Simulation summary

| Formula | Space group | System | Theory | Remark | Formation energy from the elements [eV atom⁻¹] | observed |
|---|---|---|---|---|---|---|
| TaWTe₄ | P-6m2 | - | optB88-vdW | - | -0.1 | - |
| ferroelectric LiNbO₃ | R3c | - | WC | doubtful: it includes the strain energy of another functional's geometry | -2.6 | formation enthalpy = -1365.2 kJ/mol (hexagonal, 298 K) |
| rock-salt ZrN | Fm-3m | - | rev-vdW-DF2 | doubtful: it includes the strain energy of another functional's geometry | -2.0 | formation enthalpy = -87 kcal/mol, or -1.89 eV/atom (298 K) |
| ordered Sc₀.₈In₀.₂N | C2/m | - | MACE-MPA-0+D3(BJ) (machine-learned potential) | - | -1.7 | - |
| Sb₂SSeTe | R3m | - | PBE+D3(BJ) | - | -0.2 | - |
| SnGeSi₂O₈ | Imm2 | - | SevenNet-0 (machine-learned potential) | - | -2.1 | - |
| PbCdSSe | R3m | - | PBE | - | -0.5 | - |
| brucite MgH2O2 | P-3m1 | sheet, 1 layer | SevenNet-0+D3(BJ) (machine-learned potential) | - | -1.8 | - |
| BiSb₃I₁₂ | R3 | - | PET-OMat-S+D3(BJ) (machine-learned potential) | - | -0.7 | - |
| PbLi₂Sn | Fm-3m | - | PBE | - | -0.3 | - |
| HfPtGe₂ | Pmn2₁ | - | PET-OMAD-S (machine-learned potential) | - | -0.5 | - |
| HfSTe | P6₃mc | 2D sheet, thickness 1 layer | PBE | doubtful: it includes the strain energy of another functional's geometry | -1.1 | - |
| NbMoCo₂Si₂ | Pmn2₁ | - | r2SCAN | doubtful: it includes the strain energy of another functional's geometry | -0.6 | - |
| Cu₂GaAl₂ | P3m1 | - | PET-OMat-S (machine-learned potential) | - | -0.1 | - |
| CsCl-type LiPd | Pm-3m | - | PBEsol | - | -0.4 | - |
| Al₁₂SbP₃As₈ | Cm | - | LDA | doubtful: it includes the strain energy of another functional's geometry | -0.5 | - |